Computed values

Task: estimate the GGA-PBEsol result for Ta substituting for Zn in stannite Cu2ZnGeSe4 (space group I-42m) (1 in 4).
Answer: computed gap between the highest occupied and lowest unoccupied levels 0.000 eV

Task: estimate the HSE06 result for Mo substituting for Nb (site 2 of 2) in MgGeNb2O8 (space group Cm) (1 in 8).
Answer: computed gap between the highest occupied and lowest unoccupied levels 2.645 eV, cell spin magnetic moment 1 μB and largest atomic spin magnetic moment 0.492 μB

Q: What does r²SCAN give for a Te-for-Bi substitution in Y4Sb3Bi (space group Pm-3m) (substitution level 1/4)?
A: The computed gap between the highest occupied and lowest unoccupied levels is 0.000 eV.

Task: estimate the r²SCAN result for Ba2LaRh (space group P4/nmm).
Answer: computed gap between the highest occupied and lowest unoccupied levels 0.000 eV

Task: estimate the AK13 result for a Ti-for-Ir substitution in K2NaIrH6 (space group Fm-3m) (substitution level 1/4).
Answer: computed gap between the highest occupied and lowest unoccupied levels 0.000 eV

Task: estimate the LDA result for an Al-for-Ti substitution in titanium disulphide (space group I41/amd) (substitution level 1/8).
Answer: computed gap between the highest occupied and lowest unoccupied levels 0.000 eV

Q: What does HSE06 give for an As-for-Bi substitution in tristrontium dibismuthide (space group R-3) (substitution level 1/12)?
A: The computed gap between the highest occupied and lowest unoccupied levels is 0.070 eV.

Q: What does MS-PBEl give for a neutral In vacancy (next to 2 As and 2 Sb) in In4As3Sb (space group P-4m2) (32-atom cell)?
A: The computed gap between the highest occupied and lowest unoccupied levels is 0.000 eV.

Task: estimate the HSE12 result for a Ti-for-Sc substitution in ScGeTaO6 (space group P42nm) (substitution level 1/4).
Answer: computed gap between the highest occupied and lowest unoccupied levels 2.437 eV, cell spin magnetic moment 1 μB and largest atomic spin magnetic moment 0.804 μB

Task: estimate the GGA-PBEsol result for Li substituting for Mo (site 1 of 2) in α-NiMoO4 (space group C2/m) (1 in 4).
Answer: computed gap between the highest occupied and lowest unoccupied levels 0.064 eV

Q: What does HSE06 give for Ge substituting for Ga in InGaAsSb (space group Pmn21) (1 in 8)?
A: The computed gap between the highest occupied and lowest unoccupied levels is 0.000 eV.

Q: What does HSE06 give for wurtzstannite copper zinc tin sulphide?
A: The computed gap between the highest occupied and lowest unoccupied levels is 1.264 eV.

Q: What does DD-RSH-CAM give for an Ag-for-Ge substitution in phenacite-type trigermanium tetranitride (5.56% Ag substitution)?
A: The computed gap between the highest occupied and lowest unoccupied levels is 1.722 eV, the cell spin magnetic moment is 3 μB and the largest atomic spin magnetic moment is 0.688 μB.

Task: estimate the SG4 result for In2Ga6As5Sb3 (space group P3m1).
Answer: computed gap between the highest occupied and lowest unoccupied levels 0.000 eV

Q: What does HSE06 give for a Ca-for-Mg substitution in MgAuCuO4 (space group Imma) (substitution level 1/4)?
A: The computed gap between the highest occupied and lowest unoccupied levels is 1.517 eV.

Q: What does HSE06 give for a neutral vacant Y site in La5Y3S8 (space group R-3m) (32 atoms per supercell)?
A: The computed gap between the highest occupied and lowest unoccupied levels is 0.000 eV.

Task: estimate the HSE06 result for a neutral I vacancy (site 2 of 2) in CuFeI4 (space group C2) (36-atom cell).
Answer: computed gap between the highest occupied and lowest unoccupied levels 1.388 eV, cell spin magnetic moment 1 μB and largest atomic spin magnetic moment 3.804 μB

Q: What does vdW-DF3-opt1 give for a Pb-for-In substitution (site 2 of 2) in cadmium indium selenide (space group Fmm2) (substitution level 1/8)?
A: The computed gap between the highest occupied and lowest unoccupied levels is 0.000 eV.

Task: estimate the GGA-PBEsol result for stannite copper cadmium tin sulphide (remark: doubtful: the k-points may have missed a band edge, or a crossing of bands).
Answer: computed gap between the highest occupied and lowest unoccupied levels 0.022 eV

Q: What does RS-DDH give for a Sb-for-Se substitution (next to 3 Mg and 1 Zn) in Mg2CdZn2Se5 (space group Imm2) (5% Sb substitution)?
A: The computed gap between the highest occupied and lowest unoccupied levels is 1.394 eV, the cell spin magnetic moment is 1 μB and the largest atomic spin magnetic moment is 0.285 μB.

Task: estimate the rMS-RPBEl result for a Mg-for-Sn substitution in chalcopyrite zinc tin diarsenide (substitution level 1/8).
Answer: computed gap between the highest occupied and lowest unoccupied levels 0.000 eV

Task: estimate the GGA-PBEsol result for Cr substituting for Cd in Cu2CdSiS4 (space group Pmn21) (1 in 4).
Answer: computed gap between the highest occupied and lowest unoccupied levels 0.044 eV

Q: What does HSE06 give for ZrPdSi (space group Pnma)?
A: The computed gap between the highest occupied and lowest unoccupied levels is 0.000 eV.

Q: What does BEEF-vdW give for a neutral vacant Sb site (site 7 of 7) in Ga2Al5Sb7 (space group R3m) (42 atoms per supercell)?
A: The computed gap between the highest occupied and lowest unoccupied levels is 0.000 eV.

Task: estimate the HSE06 result for an Au-for-Sn substitution in stannic sulfide (space group Fd-3m) (12.5% Au substitution).
Answer: computed gap between the highest occupied and lowest unoccupied levels 0.000 eV

Task: estimate the HSE06 result for a neutral Ta-on-Ga antisite defect in TaNiGa (space group F-43m) (24 atoms per supercell).
Answer: computed gap between the highest occupied and lowest unoccupied levels 0.104 eV, cell spin magnetic moment 2 μB and largest atomic spin magnetic moment 0.670 μB

Task: estimate the HSE06 result for a neutral vacant Cd site (site 6 of 6) in Cd6S2Se3Te (space group P3m1) (48 atoms per supercell).
Answer: computed gap between the highest occupied and lowest unoccupied levels 0.000 eV

Q: What does HSE06 give for a Zr-for-Mn substitution (next to 4 Co and 4 Mn) in Mn2CoAl (space group F-43m) (substitution level 1/16) (remark: doubtful: the moment doesn't fit the electron count, so bands are partly filled on this k-mesh)?
A: The computed gap between the highest occupied and lowest unoccupied levels is 0.000 eV, the cell spin magnetic moment is 62.25 μB and the largest atomic spin magnetic moment is 3.806 μB.

Task: estimate the TPSSh result for a Te-for-P substitution (site 2 of 2) in KNaMg2P2 (space group P4mm) (substitution level 1/8).
Answer: computed gap between the highest occupied and lowest unoccupied levels 0.000 eV

Task: estimate the GGA-PBEsol result for a neutral Ga-on-Sb antisite defect (next to 1 Ga and 3 In) in In3Ga3As4Sb2 (space group Pm) (24 atoms per supercell).
Answer: computed gap between the highest occupied and lowest unoccupied levels 0.000 eV

Q: What does LDA (VWN) give for an I-for-Te substitution (site 2 of 3) in Sb4Te3 (space group C2/m) (substitution level 1/18)?
A: The computed gap between the highest occupied and lowest unoccupied levels is 0.000 eV.

Task: estimate the LDA result for Sb substituting for Se (site 2 of 5) in Cd2Hg8S5Se5 (space group Cm) (20% Sb).
Answer: computed gap between the highest occupied and lowest unoccupied levels 0.000 eV